fluorinated (001) surface of monoclinic HfO2 with a bridging F coverage of 7.6 nm⁻², surface Hf atom (bonded to 4 O and 2 F, and to Cl of the adsorbate; 1.0 Å below the adsorbate-free surface's top heavy atom) beside intact adsorbed SiMe3Cl, coverage 0.95 × 10¹⁴ cm⁻² by r2SCAN+rVV10 (remark: one of several forms of this termination; the surface is metastable, as it has a lower form; at best metastable, as a reacted form is lower) → distance from Hf to its nearest bonded O neighbour 1.93 angstrom, maximum Hf–O bond length 2.21 angstrom, distance from Hf to its nearest bonded F neighbour 2.10 angstrom, maximum Hf–F bond length 2.15 angstrom, interatomic distance of the Hf-Cl bond (substrate to adsorbate) 2.81 angstrom